Simulation summary

YMoN3 [Ama2, #40] by r2SCAN meta-GGA => EFG tensor eigenvalue Vzz for Y 8.72 ×10²¹ V/m², ηQ(Y) 0.45, EFG tensor eigenvalue Vzz for Mo 3.61 ×10²¹ V/m², ηQ(Mo) 0.18, modulus of the molybdenum nuclear quadrupole coupling e²Qq/h 1.92 MHz, highest NQR transition frequency for Mo 0.572 MHz
RbKSeO3 [P-3m1, #164] by r2SCAN meta-GGA => EFG tensor eigenvalue Vzz for O 13.4 ×10²¹ V/m², ηQ(O) 0.08, modulus of the oxygen nuclear quadrupole coupling e²Qq/h 8.29 MHz, highest NQR transition frequency for O 2.48 MHz
RuRhIn2 [P4/mmm, #123] by r2SCAN meta-GGA => EFG tensor eigenvalue Vzz for Ru -3.30 ×10²¹ V/m², ηQ(Ru) 0.00, modulus of the ruthenium nuclear quadrupole coupling e²Qq/h 36.7 MHz, highest NQR transition frequency for Ru 11.0 MHz, EFG tensor eigenvalue Vzz for Rh 2.02 ×10²¹ V/m², ηQ(Rh) 0.00
YPd2In2 [P21/m] by r2SCAN meta-GGA => EFG tensor eigenvalue Vzz for Y 14.3 ×10²¹ V/m², ηQ(Y) 0.12
YRhZn3 [P21/m, #11] by r2SCAN meta-GGA => EFG tensor eigenvalue Vzz for Y 5.54 ×10²¹ V/m², ηQ(Y) 0.86, EFG tensor eigenvalue Vzz for Rh -3.11 ×10²¹ V/m², ηQ(Rh) 0.45
BaCoRuGe2 [I-4m2, #119] by r2SCAN meta-GGA => EFG tensor eigenvalue Vzz for Ge 7.92 ×10²¹ V/m², ηQ(Ge) 0.74, modulus of the germanium nuclear quadrupole coupling e²Qq/h 37.6 MHz, highest NQR transition frequency for Ge 5.98 MHz
NbPdAu2 [P4/mmm] by r2SCAN meta-GGA => EFG tensor eigenvalue Vzz for Nb 2.65 ×10²¹ V/m², ηQ(Nb) 0.00, modulus of the niobium nuclear quadrupole coupling e²Qq/h 20.5 MHz, highest NQR transition frequency for Nb 3.42 MHz, EFG tensor eigenvalue Vzz for Pd 3.58 ×10²¹ V/m², ηQ(Pd) 0.00
Zr11Co4Cu9 [Cmmm, #65] by r2SCAN meta-GGA => EFG tensor eigenvalue Vzz for Co 6.27 ×10²¹ V/m², ηQ(Co) 0.36, modulus of the cobalt nuclear quadrupole coupling e²Qq/h 63.7 MHz, highest NQR transition frequency for Co 13.5 MHz
SrPdP [P213, #198] by r2SCAN meta-GGA => EFG tensor eigenvalue Vzz for Sr 0.49 ×10²¹ V/m², ηQ(Sr) 0.00, modulus of the strontium nuclear quadrupole coupling e²Qq/h 3.65 MHz, highest NQR transition frequency for Sr 0.608 MHz, EFG tensor eigenvalue Vzz for P -1.61 ×10²¹ V/m², ηQ(P) 0.00
Mg3Pd3Ga [R-3m] by r2SCAN meta-GGA => EFG tensor eigenvalue Vzz for Mg 2.38 ×10²¹ V/m², ηQ(Mg) 0.25, modulus of the magnesium nuclear quadrupole coupling e²Qq/h 11.4 MHz, highest NQR transition frequency for Mg 3.39 MHz, EFG tensor eigenvalue Vzz for Pd 8.15 ×10²¹ V/m², ηQ(Pd) 0.16
LiFe2F6 [P42/mnm] by r2SCAN+U => EFG tensor eigenvalue Vzz for Li -0.067 ×10²¹ V/m², ηQ(Li) 0.43, modulus of the lithium nuclear quadrupole coupling e²Qq/h 0.065 MHz, highest NQR transition frequency for Li 0.033 MHz, EFG tensor eigenvalue Vzz for Fe 8.11 ×10²¹ V/m², ηQ(Fe) 0.46
Zr3InC [Cmcm, #63] by r2SCAN meta-GGA => EFG tensor eigenvalue Vzz for In 16.8 ×10²¹ V/m², ηQ(In) 0.58, modulus of the indium nuclear quadrupole coupling e²Qq/h 313 MHz, highest NQR transition frequency for In 50.7 MHz, EFG tensor eigenvalue Vzz for C 0.41 ×10²¹ V/m², ηQ(C) 0.08
Mg8Pt2Cu [C2/m] by r2SCAN meta-GGA => EFG tensor eigenvalue Vzz for Cu -1.44 ×10²¹ V/m², ηQ(Cu) 0.84, modulus of the copper nuclear quadrupole coupling e²Qq/h 7.63 MHz, highest NQR transition frequency for Cu 4.24 MHz
C22H22CuN8O4 [P-1, #2] by r2SCAN+rVV10 => EFG tensor eigenvalue Vzz for Cu 3.15 ×10²¹ V/m², ηQ(Cu) 0.82, modulus of the copper nuclear quadrupole coupling e²Qq/h 16.7 MHz, highest NQR transition frequency for Cu 9.27 MHz
Cs2LiBiCl6 [Fm-3m, #225] by r2SCAN+rVV10 => EFG tensor eigenvalue Vzz for Cs 0.00 ×10²¹ V/m², EFG tensor eigenvalue Vzz for Li 0.00 ×10²¹ V/m², EFG tensor eigenvalue Vzz for Bi 0.00 ×10²¹ V/m², EFG tensor eigenvalue Vzz for Cl 9.80 ×10²¹ V/m², ηQ(Cl) 0.00, modulus of the chlorine nuclear quadrupole coupling e²Qq/h 19.4 MHz
BaCaPd2Ga2 [P-3m1, #164] by r2SCAN meta-GGA => EFG tensor eigenvalue Vzz for Ba -12.7 ×10²¹ V/m², ηQ(Ba) 0.00, modulus of the barium nuclear quadrupole coupling e²Qq/h 72.3 MHz, highest NQR transition frequency for Ba 36.1 MHz, EFG tensor eigenvalue Vzz for Ca -0.35 ×10²¹ V/m², ηQ(Ca) 0.00
Ag2GaSe2S [Cc, #9] by r2SCAN meta-GGA => EFG tensor eigenvalue Vzz for Ga -3.43 ×10²¹ V/m², ηQ(Ga) 0.49, modulus of the gallium nuclear quadrupole coupling e²Qq/h 14.2 MHz, highest NQR transition frequency for Ga 7.37 MHz, EFG tensor eigenvalue Vzz for S 4.89 ×10²¹ V/m², ηQ(S) 0.77
Nb4MoSn2Si [I4/mcm] by r2SCAN meta-GGA => EFG tensor eigenvalue Vzz for Nb 2.10 ×10²¹ V/m², ηQ(Nb) 0.89, modulus of the niobium nuclear quadrupole coupling e²Qq/h 16.2 MHz, highest NQR transition frequency for Nb 2.52 MHz, EFG tensor eigenvalue Vzz for Mo -5.76 ×10²¹ V/m², ηQ(Mo) 0.00
K2WBr4Cl2 [C2/m, #12] by r2SCAN+U+rVV10 => EFG tensor eigenvalue Vzz for K -0.53 ×10²¹ V/m², ηQ(K) 0.17, modulus of the potassium nuclear quadrupole coupling e²Qq/h 0.779 MHz, highest NQR transition frequency for K 0.391 MHz, EFG tensor eigenvalue Vzz for W -24.6 ×10²¹ V/m², ηQ(W) 0.76
Fr2LiLuCl6 [Fm-3m, #225] by r2SCAN+rVV10 => EFG tensor eigenvalue Vzz for Fr 0.00 ×10²¹ V/m², EFG tensor eigenvalue Vzz for Li 0.00 ×10²¹ V/m², EFG tensor eigenvalue Vzz for Lu 0.00 ×10²¹ V/m², EFG tensor eigenvalue Vzz for Cl 5.50 ×10²¹ V/m², ηQ(Cl) 0.00, modulus of the chlorine nuclear quadrupole coupling e²Qq/h 10.9 MHz
orthorhombic Ba2ErCu3O7 by r2SCAN meta-GGA => EFG tensor eigenvalue Vzz for Ba 10.9 ×10²¹ V/m², ηQ(Ba) 0.91, modulus of the barium nuclear quadrupole coupling e²Qq/h 61.9 MHz, highest NQR transition frequency for Ba 35.0 MHz
RbFe3P3O8F6 [C2/c] by r2SCAN+U => EFG tensor eigenvalue Vzz for Rb -4.25 ×10²¹ V/m², ηQ(Rb) 0.37, modulus of the rubidium nuclear quadrupole coupling e²Qq/h 13.7 MHz, highest NQR transition frequency for Rb 7.03 MHz
Ba5Os3O15Cl [P63cm] by r2SCAN meta-GGA => EFG tensor eigenvalue Vzz for Cl 0.22 ×10²¹ V/m², ηQ(Cl) 0.00, modulus of the chlorine nuclear quadrupole coupling e²Qq/h 0.437 MHz, highest NQR transition frequency for Cl 0.219 MHz
Na2MnNpCl8 [P2/m, #10] by r2SCAN+U => EFG tensor eigenvalue Vzz for Na 0.70 ×10²¹ V/m², ηQ(Na) 0.37, modulus of the sodium nuclear quadrupole coupling e²Qq/h 1.75 MHz, highest NQR transition frequency for Na 0.893 MHz, EFG tensor eigenvalue Vzz for Mn -8.10 ×10²¹ V/m², ηQ(Mn) 0.23
Ca2CuN2 [I4/mmm] by r2SCAN meta-GGA => EFG tensor eigenvalue Vzz for Ca 3.55 ×10²¹ V/m², ηQ(Ca) 0.00, modulus of the calcium nuclear quadrupole coupling e²Qq/h 3.50 MHz, highest NQR transition frequency for Ca 0.750 MHz, EFG tensor eigenvalue Vzz for Cu -12.6 ×10²¹ V/m², ηQ(Cu) 0.00
C26H30N8NiS4 [P-1, #2] by r2SCAN+rVV10 => EFG tensor eigenvalue Vzz for Ni -15.9 ×10²¹ V/m², ηQ(Ni) 0.59, modulus of the nickel nuclear quadrupole coupling e²Qq/h 62.1 MHz, highest NQR transition frequency for Ni 32.8 MHz
Rb3Pu2HfTe6 [C2/m] by r2SCAN+rVV10 => EFG tensor eigenvalue Vzz for Hf -2.81 ×10²¹ V/m², ηQ(Hf) 0.39, modulus of the hafnium nuclear quadrupole coupling e²Qq/h 229 MHz, highest NQR transition frequency for Hf 48.2 MHz
CuS3O9 [Cc, #9] by r2SCAN meta-GGA => EFG tensor eigenvalue Vzz for Cu -18.3 ×10²¹ V/m², ηQ(Cu) 0.03, modulus of the copper nuclear quadrupole coupling e²Qq/h 97.6 MHz, highest NQR transition frequency for Cu 48.8 MHz
CaIrGaAl [Cmc21, #36] by r2SCAN meta-GGA => EFG tensor eigenvalue Vzz for Ca -4.02 ×10²¹ V/m², ηQ(Ca) 0.67, modulus of the calcium nuclear quadrupole coupling e²Qq/h 3.97 MHz, highest NQR transition frequency for Ca 0.809 MHz, EFG tensor eigenvalue Vzz for Ga 9.22 ×10²¹ V/m², ηQ(Ga) 0.13
Sc2Ru4Al3 [P-3m1, #164] by r2SCAN meta-GGA => EFG tensor eigenvalue Vzz for Sc 2.02 ×10²¹ V/m², ηQ(Sc) 0.01, modulus of the scandium nuclear quadrupole coupling e²Qq/h 10.7 MHz, highest NQR transition frequency for Sc 2.30 MHz
Pb2AsAt [R-3m, #166] by r2SCAN+rVV10 => EFG tensor eigenvalue Vzz for Pb 6.58 ×10²¹ V/m², ηQ(Pb) 0.00, EFG tensor eigenvalue Vzz for As -4.70 ×10²¹ V/m², ηQ(As) 0.00, modulus of the arsenic nuclear quadrupole coupling e²Qq/h 35.3 MHz, highest NQR transition frequency for As 17.7 MHz
TbBiBr6 [C2, #5] by r2SCAN+rVV10 => EFG tensor eigenvalue Vzz for Bi -0.24 ×10²¹ V/m², ηQ(Bi) 0.60, modulus of the bismuth nuclear quadrupole coupling e²Qq/h 2.48 MHz, highest NQR transition frequency for Bi 0.401 MHz